Calculated properties

PET-OMat-S (machine-learned potential) gives MgZn2Ge3 (Cmmm) (remark: doubtful: it relaxed to a cell whose proportions differ from the given one's by over 8%) an energy of formation of 0.10 eV/atom.

hybrid DFT (HSE06) predicts that tetragonal Zn4In3HgAl4 (I4mm, no. 107) has a calculated band gap of 0.00 eV.

HISS gives Pb3SnSe4 (R-3m) (-3% biaxial strain in the (0001) plane, other dimensions held) an energy relative to the unstrained cell of 21.36 meV/atom and a mean in-plane stress, positive in tension of -4.279 GPa.

SevenNet-0 (machine-learned potential) gives rhombohedral Nb2CrMo3 (R-3m, no. 166) a volume of 16.4 Å³/atom.

hybrid DFT (HSE06) gives monoclinic Fe8Co3Ni (C2/m, no. 12) a net moment of 2.61 μB/atom.

PET-OMat-S (machine-learned potential) gives monoclinic Rb2ThCl4IBr (Cm, no. 8) a lowest optical phonon at the zone centre (negative if imaginary) of 10.48 cm⁻¹.

DFT (r2SCAN) predicts that WH (P63/mmc) (-4.5% biaxial strain in the (0001) plane) has a volume of 8.3 Å³/atom.

hybrid DFT (HSE06) predicts that monoclinic Au3Cu2 (C2/m, no. 12) has a density of states within about 0.4 eV of the Fermi level of 0.222 states/eV per atom.

SevenNet-l3i5 (machine-learned potential) predicts that tetragonal MgPt2In (I4/mmm, no. 139) (biaxial ε∥ = -1.5%, (001) plane) has an energy relative to the unstrained cell of 3.863 meV/atom and a mean in-plane stress, positive in tension of -2.590 GPa.

DFT (PBEsol) gives orthorhombic HfTiSi2O8 (C222, no. 21) ([010] axis strained uniaxially by -1.5%) a lowest optical phonon at the zone centre (negative if imaginary) of 120.8 cm⁻¹, a mean lattice thermal conductivity at 300 K of 6.601 W/(m K) and a mean lattice thermal conductivity at 300 K with a single isotope of each element of 6.614 W/(m K).

hybrid DFT (HSE06) predicts that trigonal BaLaPd2Ga2 (P-3m1, no. 164) has a lowest optical phonon at the zone centre (negative if imaginary) of 51.70 cm⁻¹.

hybrid DFT (HSE06) predicts that wurtzite indium monoantimonide (biaxial ε∥ = -3%, (0001) plane) has a calculated smallest direct gap of 0.401 eV, an energy relative to the unstrained cell of 20.68 meV/atom and a mean in-plane stress, positive in tension of -3.197 GPa. Measurements on unstrained InSb (sphalerite, F-43m) find a band gap of 0.17 eV (300 K, direct).

HISS predicts that γ-titanium monoaluminide ([001] axis strained uniaxially by -1%) has a volume of 15.9 Å³/atom.

PET-OMat-S (machine-learned potential) predicts that cubic CaGa3 (Pm-3m, no. 221) has a lowest optical phonon at the zone centre (negative if imaginary) of 73.37 cm⁻¹.

hybrid DFT (HSE06) predicts that orthorhombic Ag2Au (Immm, no. 71) (remark: doubtful: it includes the strain energy of another functional's geometry) has an energy of formation of -0.05 eV/atom.

DFT (r2SCAN) gives Cd2PbZnSTe3 (Amm2) a mean electron mass of 0.23 m_e.

r²SCAN+D3(BJ) predicts that trigonal Ti3S5O (P31m, no. 157) has a mean electron mass of 1.11 m_e.

DFT (r2SCAN) gives hexagonal zirconium(II) oxide a lattice constant a of 5.284 Å, a lattice constant c of 3.193 Å, a density of 6.918 g/cm³, a mean distance to the nearest neighbour of 2.184 Å, a shortest distance from O to its first shell of neighbours of 2.144 Å and a longest distance from O to its first shell of neighbours of 2.264 Å.

MACE-MPA-0 (machine-learned potential) predicts that cubic CaScZnGa (F-43m, no. 216) has a volume of 21.4 Å³/atom.

hybrid DFT (HSE06) predicts that orthorhombic LaYOs2Ge2Si4 (Amm2, no. 38) has a lowest optical phonon at the zone centre (negative if imaginary) of 92.99 cm⁻¹.

HISS predicts that orthorhombic Ti6Cd2Cu (Fmmm, no. 69) has a volume of 17.3 Å³/atom.

DFT (r2SCAN) gives rhombohedral V2Ta3 (R-3m, no. 166) a density of states within about 0.2 eV of the Fermi level of 1.463 states/eV per atom, a Drude plasma energy (mean over directions) of 6.040 eV, a Drude plasma energy (in the basal plane) of 6.017 eV, a Drude plasma energy (along c) of 6.085 eV, a resistivity times mean free path, ρλ (mean over directions) of 5.911 10⁻¹⁶ Ω m² and a resistivity times mean free path, ρλ (in the basal plane) of 6.065 10⁻¹⁶ Ω m².

PET-OMat-S (machine-learned potential) gives cubic NiAuIn (F-43m, no. 216) (remark: without LO-TO splitting) a top optical phonon of 189 cm-1.

PBEsol+DMFT predicts that tetragonal Hf4RhIn (P4/mmm, no. 123) has a largest lasting moment of a d shell in the paramagnet of 0.068 μB, a largest instantaneous moment of a d shell of 1.224 μB and a mass enhancement of the quasiparticles of 1.019.